Q: What does HSE06 on r2SCAN geometries give for an O atom (bonded to 2 In and 1 Ga; 3.99 Å from the defect) at an O vacancy holding one H (charge -1; as H on metal; the missing O was bonded to 1 In, 1 Ga and 2 Zn; nearest metals Ga at 1.2 Å, Ga at 1.7 Å, Ga at 2.8 Å, Zn at 3.0 Å and In at 3.3 Å) in amorphous InGaZnO4 (cooled at 3 K/ps) (remark: such values missed their lab check; a learned potential made the glass; it may ionize in a larger cell; metals trap two of the electrons, and in HSE06 such forms are almost never as stable as charge +1)?
A: The NQCC C_Q for ¹⁷O is 5.03 MHz.